Computed values

## Sc4SiTe3 (P2/c)
DFT-r2SCAN results
r2SCAN plasma frequency: 2.79 eV
r2SCAN square-wire resistivity ρ (w = 8 nm, T = 300 K): 49.1 μΩ cm
phonon-limited electrical resistivity at 77 K from the Ziman formula: 5.28 μΩ cm
r2SCAN Drude scattering time τ at 300 K: 17.7 fs
r2SCAN phonon-limited TCR at 300 K: 0.369 % per K
resistivity anisotropy ρ$_{max}$/ρ$_{min}$ (r2SCAN): 2.33

## tetragonal Cu$_2$MgGeSe$_4$ (#121)
phonons at Γ and the response to a field (r2SCAN+rVV10) results
static permittivity entered in the AMSET transport calculation: 11.4
effective polar optical phonon energy: 33 meV